hybrid DFT (HSE06) run on ordered ScTe1.75Se0.25 (P1, triclinic) finished: excess enthalpy over a mechanical mixture of C2/m ScSe2 and C2/m ScTe2 = 18.74 meV atom⁻¹